First-principles data

compound & space group & functional & remark & result \\
\hline
FeGaMn₄ & No. 12 & r2SCAN & - & elastic modulus c11 186 GPa; elastic modulus c12 72.8 GPa; elastic modulus c13 41.3 GPa; elastic modulus c22 133 GPa; elastic modulus c23 86.3 GPa; elastic modulus c33 169 GPa \\
gibbsite AlH₃O₃ & No. 14 & r2SCAN+rVV10 & - & elastic modulus c46 -1.3 GPa \\
Hg₂MgTe₃ & No. 9 & r2SCAN+rVV10 & - & elastic modulus c44 11.2 GPa; elastic modulus c55 11.3 GPa; elastic modulus c66 15.1 GPa; elastic modulus c15 5.2 GPa; elastic modulus c25 -5.5 GPa; elastic modulus c35 -0.3 GPa \\
C4H10CoKN2O7 & P2/c & r2SCAN+U+rVV10 & - & elastic modulus c46 -1.4 GPa \\
Ti4C2SbSe & P-6m2 & r2SCAN & - & elastic modulus c11 255 GPa; elastic modulus c12 129 GPa; elastic modulus c13 91.4 GPa; elastic modulus c33 290 GPa; elastic modulus c44 113 GPa \\
Sc3NiCu2Al3 & P-62m & r2SCAN & - & elastic modulus c11 180 GPa; elastic modulus c12 54.0 GPa; elastic modulus c13 101 GPa; elastic modulus c33 113 GPa; elastic modulus c44 90.3 GPa \\
P₂S₆Zn & No. 15 & r2SCAN & - & elastic modulus c46 3.2 GPa \\
HfNbZn & Amm2 & r2SCAN & - & elastic modulus c44 1.5 GPa; elastic modulus c55 80.5 GPa; elastic modulus c66 72.8 GPa \\
AuIrS₂ & No. 194 & r2SCAN & - & elastic modulus c11 179 GPa; elastic modulus c12 72.8 GPa; elastic modulus c13 97.1 GPa; elastic modulus c33 337 GPa; elastic modulus c44 20.2 GPa \\
Y4SnTe3 & Cmmm & r2SCAN+rVV10 & - & elastic modulus c44 23.0 GPa; elastic modulus c55 70.2 GPa; elastic modulus c66 22.3 GPa \\
LiGaW2O8 & P2/c & r2SCAN & - & elastic modulus c11 164 GPa; elastic modulus c12 61.5 GPa; elastic modulus c13 62.1 GPa; elastic modulus c22 196 GPa; elastic modulus c23 80.3 GPa; elastic modulus c33 262 GPa \\
Ge₂IrRuY₂ & No. 26 & r2SCAN & - & elastic modulus c44 68.6 GPa; elastic modulus c55 74.5 GPa; elastic modulus c66 76.3 GPa \\
BaIn₃Sr₂ & No. 123 & r2SCAN & - & elastic modulus c11 39.6 GPa; elastic modulus c12 23.4 GPa; elastic modulus c13 23.3 GPa; elastic modulus c33 41.6 GPa; elastic modulus c44 28.7 GPa; elastic modulus c66 29.8 GPa \\
Sr3CaRe2N6 & P-3m1 & r2SCAN & elastically unstable & elastic modulus c11 133 GPa; elastic modulus c12 58.6 GPa; elastic modulus c13 43.1 GPa; elastic modulus c33 116 GPa; elastic modulus c44 -16.7 GPa; elastic modulus c14 -16.2 GPa \\
CoAl3 & Cmcm & r2SCAN & - & elastic modulus c44 90.8 GPa; elastic modulus c55 110 GPa; elastic modulus c66 98.8 GPa \\
Ag5O2(PO4)2 & P-1 & r2SCAN & - & elastic modulus c44 30.3 GPa; elastic modulus c55 37.3 GPa; elastic modulus c66 38.7 GPa; elastic modulus c14 -6.1 GPa; elastic modulus c15 -15.2 GPa; elastic modulus c16 29.4 GPa \\
Cu₃YZn₂ & No. 65 & r2SCAN & - & elastic modulus c11 169 GPa; elastic modulus c12 76.1 GPa; elastic modulus c13 75.7 GPa; elastic modulus c22 165 GPa; elastic modulus c23 86.9 GPa; elastic modulus c33 187 GPa \\
Pt3Cu2Au & P-3m1 & r2SCAN & - & elastic modulus c11 348 GPa; elastic modulus c12 161 GPa; elastic modulus c13 153 GPa; elastic modulus c33 295 GPa; elastic modulus c44 36.4 GPa; elastic modulus c14 13.2 GPa \\
CrO₁₂SbSe₄ & No. 14 & r2SCAN+U & - & elastic modulus c11 69.1 GPa; elastic modulus c12 35.1 GPa; elastic modulus c13 35.1 GPa; elastic modulus c22 69.9 GPa; elastic modulus c23 35.4 GPa; elastic modulus c33 68.4 GPa \\
Ca₄N₄Ta & No. 2 & r2SCAN & - & elastic modulus c24 6.2 GPa; elastic modulus c25 7.6 GPa; elastic modulus c26 3.7 GPa; elastic modulus c34 -12.7 GPa; elastic modulus c35 4.1 GPa; elastic modulus c36 16.5 GPa \\
AsGaSc₄Te₂ & No. 10 & r2SCAN & - & elastic modulus c11 126 GPa; elastic modulus c12 43.0 GPa; elastic modulus c13 45.4 GPa; elastic modulus c22 115 GPa; elastic modulus c23 54.6 GPa; elastic modulus c33 116 GPa \\
C₈H₇NO₄S & No. 2 & r2SCAN+rVV10 & - & elastic modulus c11 16.8 GPa; elastic modulus c12 7.6 GPa; elastic modulus c13 8.5 GPa; elastic modulus c22 45.4 GPa; elastic modulus c23 17.5 GPa; elastic modulus c33 29.1 GPa \\
Ba3Ti3O8 & P-1 & r2SCAN+U & - & elastic modulus c24 -21.4 GPa; elastic modulus c25 -3.0 GPa; elastic modulus c26 1.7 GPa; elastic modulus c34 -18.2 GPa; elastic modulus c35 -2.5 GPa; elastic modulus c36 3.8 GPa \\
BiScSe₃ & No. 11 & r2SCAN+rVV10 & - & elastic modulus c44 18.6 GPa; elastic modulus c55 14.3 GPa; elastic modulus c66 22.5 GPa; elastic modulus c15 5.8 GPa; elastic modulus c25 4.2 GPa; elastic modulus c35 14.5 GPa \\
AsTe & Fm-3m & r2SCAN+rVV10 & - & elastic modulus c11 146 GPa; elastic modulus c12 33.2 GPa; elastic modulus c44 11.2 GPa \\
La4YBi5 & I4/m & r2SCAN+rVV10 & - & elastic modulus c16 18.5 GPa \\
KLiYF5 & P21/c & r2SCAN & - & elastic modulus c46 -0.4 GPa \\
LaCuGaAl & R3m & r2SCAN & - & elastic modulus c11 157 GPa; elastic modulus c12 42.2 GPa; elastic modulus c13 39.8 GPa; elastic modulus c33 119 GPa; elastic modulus c44 47.6 GPa; elastic modulus c14 23.4 GPa \\
GdKO₈W₂ & No. 15 & r2SCAN & - & elastic modulus c11 132 GPa; elastic modulus c12 63.2 GPa; elastic modulus c13 74.9 GPa; elastic modulus c22 170 GPa; elastic modulus c23 88.8 GPa; elastic modulus c33 162 GPa \\
IrLa₂O₆ & No. 14 & r2SCAN & - & elastic modulus c46 5.0 GPa \\
C₉H₁₄N₄O & No. 2 & r2SCAN+rVV10 & - & elastic modulus c11 23.2 GPa; elastic modulus c12 10.3 GPa; elastic modulus c13 11.7 GPa; elastic modulus c22 17.0 GPa; elastic modulus c23 10.3 GPa; elastic modulus c33 39.0 GPa \\
BiCa₂O₆Ta & No. 36 & r2SCAN & - & elastic modulus c11 137 GPa; elastic modulus c12 21.4 GPa; elastic modulus c13 46.1 GPa; elastic modulus c22 74.4 GPa; elastic modulus c23 34.1 GPa; elastic modulus c33 179 GPa \\